Calculated properties

Q: What does PBE+U give for Pd(100)|MgO|NiO|MgO at −0.7% strain?
A: The work function Φ is 3.50 eV, the ordering energy (ΔE$_{ord}$) is 108 meV and the ideal work of separation is 0.684 J/m2.